Simulation summary

According to r2SCAN+rVV10, the barium scandium aluminum telluride Ba2ScAlTe5 (Cmc21) has a ΔE(VB1–VB2) of 0.00 eV.
According to r2SCAN meta-GGA, 9R perovskite BaSiO3 has a ΔE(VB1–VB2) of 0.36 eV.
At the r2SCAN meta-GGA level, CsSeO3F (P21/c) shows a ΔE(VB1–VB2) of 0.00 eV.
At the r2SCAN+rVV10 level, BiN3S4Cl4 (P-1) shows a ΔE(VB1–VB2) of 0.00 eV.
According to r2SCAN meta-GGA, the magnesium cadmium oxide MgCd2O3 (Cc) has a ΔE(VB1–VB2) of 0.02 eV.
At the r2SCAN meta-GGA level, Zr2Pd2InBi (I-42d) shows a ΔE(VB1–VB2) of 0.00 eV.
At the r2SCAN meta-GGA level, LuOF (P21/c) shows a ΔE(VB1–VB2) of 0.00 eV.
According to r2SCAN+rVV10, ordered Cs0.8Rb0.2Cl (Immm) has a ΔE(VB1–VB2) of 0.00 eV.
According to r2SCAN+rVV10, BS (R3m) has a ΔE(VB1–VB2) of 1.35 eV.
At the r2SCAN+rVV10 level, C9H7N5 (P-1) shows a ΔE(VB1–VB2) of 0.00 eV.
According to r2SCAN meta-GGA, PrCoC6N6 (P63/mmc) has a ΔE(VB1–VB2) of 0.00 eV.
According to r2SCAN meta-GGA, BaTa2O6 (P-31m) has a ΔE(VB1–VB2) of 0.31 eV.